Ti4Fe2Ir4Pd2ZnGa3 (Fmm2)
functional: v2-sregTM
magnetization M: 0.07 μB/atom

monoclinic BrLiO$_2$Po (P2$_1$/m), (001)-oriented surface, film thickness 7.2 Å
functional: HISS
computed smallest direct gap: 3.400 eV

BeCd3S4 (I-42m), (100) surface, 5.6 Å film
functional: DFT-LDA
computed energy gap: 0.56 eV

tetragonal AlNb$_{14}$Ti (P4/mmm), neutral point defect Ti$_\text{Nb}$ (site 2 of 5), simulation box of 32 atoms
functional: r2SCAN meta-GGA
density of states N(E) averaged over approximately E$_F$ ± 0.4 eV: 1.189 states/eV per atom

tetragonal Al$_4$FeGa$_2$Y$_2$ (I4/mmm)
functional: WC
magnetization M: 0.15 μB/atom

ordered InGa0.5Al0.5Se3(001) slab (C2/c, monoclinic), 10.5 Å thin film
functional: DFT-LDA
E$_{vac}$ − E$_{VBM}$: 6.08 eV

monoclinic Bi$_2$In$_2$Sb$_2$Te$_9$ (C2/m), two-dimensional structure, 2L
functional: HSE06+D3(BJ)
E$_{vac}$ − E$_{VBM}$: 5.32 eV

TaNbRu (Fmm2)
functional: r²SCAN+D3(BJ)-ATM+SOC
ΔH$_{mix}$ relative to Ta$_2$Ru (I4/mmm) and Nb$_2$Ru (I4/mmm): 0.117 meV/atom

tetragonal La$_3$Mg$_4$ (I4/mmm)
functional: r²SCAN-L
remark: doubtful: it includes the strain energy of another functional's geometry
heat of formation: -0.05 eV atom⁻¹

cubic MoTiV$_2$ (Fm$\bar{3}$m), (110)-oriented surface, film thickness 4.3 Å
functional: r²SCAN+SOC
density of states N(E) averaged over approximately E$_F$ ± 0.2 eV: 1.530 states/eV per atom

Ba2CuPoO6 (Fm-3m), P substituting for Po, 1 in 4
functional: r2SCAN meta-GGA
substitutional energy: -2.76 eV

Nb6Ni7 (R-3m), (10-11) surface, 4.1 Å film
functional: HSE06 hybrid DFT
computed energy gap: 0.00 eV